DFT results

Compound  Space group  System  Method  Remark  Result  measured
Cu2Cd5  P63/mmc  -  vdW-DF  -  electronic density of states near the Fermi level (within about 0.4 eV) 0.251 states/eV per atom  -
GaAlO3  R-3  gallium-site mercury, 1-in-8 replacement  PBE+U  -  total spin magnetic moment of the cell 1 Bohr magnetons; largest local magnetic moment (spin contribution) 0.182 Bohr magnetons  -
romarchite (stannous oxide)  -  oxygen-site fluorine, 1-in-16 replacement  rVV10  -  electronic density of states near the Fermi level (within about 0.4 eV) 0.092 states/eV per atom  -
Ir6Pt  R-3m  -  LAK  -  electronic density of states near the Fermi level (within about 0.4 eV) 1.007 states/eV per atom  -
TiSn3S5Se3  P3m1  neutral S vacancy (site 1 of 5), 36-atom cell  PBE+D3(BJ)  -  mean outward relaxation of the nearest neighbours around the defect 0.045 Å; maximum host-atom displacement 0.689 Å  -
Ta2O5 (tantalum(V) oxide)  Cmmm  -  DFT-LDA  -  lattice parameter along the a axis 3.817 Å; cell length b 12.92 Å; lattice parameter c 3.842 Å; mass density 7.743 g/cm³; average nearest-neighbor distance 1.924 Å; closest atom–atom distance 1.893 Å  Ta2O5 (phase not stated): density 8.2 g/cm³ (printed as specific gravity)
SnGe  P63/mmc  -  r²SCAN  doubtful  electronic density of states near the Fermi level (within about 0.2 eV) 0.458 states/eV per atom  -
HfNbC2  P4/mmm  hafnium-site titanium, 1-in-8 replacement  GGA-PBE  -  electronic density of states near the Fermi level (within about 0.4 eV) 0.274 states/eV per atom  -